Computed values

## Ba2CaH6 (Pnma), Cs-on-Ba substitution
the study of a defect (r2SCAN+rVV10, against HSE06's band edges) results
dopant's formation energy in mid-gap: 1.84 eV

## Pt5In3 (Cmmm), (130) surface
r²SCAN results
surface energy: 1.2 J/m2

## V2MoC3 (C2/m)
r²SCAN results
magnetic moment: 0.0 μB/atom

## Ta14W2Sb (I4/mmm)
r2SCAN+rVV10 results
volume: 18 Å³/atom